First-principles data

With r²SCAN with HSE06 band edges, we obtain for O vacancy in α-Zn2V2O7 [C2/c] (site 8f at 0.22 0.42 0.11) (remark: further charges may be stable) a ZPL for capture of a valence-band hole (initial charge state +1) of 2.40 eV, a relaxation energy for hole capture in charge state +1 of 0.77 eV, a mean phonon energy E_ph for capture of a hole by the +1 charge state of 91 meV, a Huang–Rhys factor (lower bound) for hole capture in the +1 charge state of 8.5, a classical energy barrier for hole capture by multiphonon emission at charge +1 of 0.87 eV and an E_em (radiative h⁺ capture, initial charge +1) of 1.63 eV. Calculations on Al on Ti's site in La2MgTiO6 [P21/c] with r²SCAN with HSE06 band edges yield an E_ZPL (electron capture, initial charge 0) of 4.10 eV, a d_FC (electron capture, initial charge state 0) of 1.12 eV, an average vibrational quantum for electron capture by a centre of charge 0 of 57 meV, a lower bound on the Huang–Rhys factor S for electron capture in charge state 0 of 19.6, a classical activation energy for non-radiative electron capture by a centre of charge 0 of 2.00 eV and a photoluminescence peak energy for radiative recombination of a conduction-band electron with the defect in charge state 0 of 2.99 eV. With r²SCAN+rVV10 with HSE06 band edges, we obtain for K-site Ba in K3NbSe4 [Pnma, orthorhombic] (8d site (0.06, 0.55, 0.29)) (remark: further charges may be stable) a ZPL for capture of a valence-band hole (initial charge state 0) of 1.98 eV, a relaxation energy for hole capture in charge state 0 of 0.40 eV, a mean phonon energy E_ph for capture of a hole by the 0 charge state of 23 meV, a Huang–Rhys factor (lower bound) for hole capture in the 0 charge state of 17.4, a classical energy barrier for hole capture by multiphonon emission at charge 0 of 1.57 eV and an E_em (radiative h⁺ capture, initial charge 0) of 1.58 eV. Calculations on Si-site Al in low clinoenstatite magnesium metasilicate (Wyckoff 4e, x = 0.05, y = 0.16, z = 0.82) with DFT-HSE06 yield an E_ZPL (electron capture, initial charge 0) of 5.39 eV, a d_FC (electron capture, initial charge state 0) of 1.49 eV, an average vibrational quantum for electron capture by a centre of charge 0 of 74 meV, a lower bound on the Huang–Rhys factor S for electron capture in charge state 0 of 20.2, a classical activation energy for non-radiative electron capture by a centre of charge 0 of 2.54 eV and a photoluminescence peak energy for radiative recombination of a conduction-band electron with the defect in charge state 0 of 3.89 eV.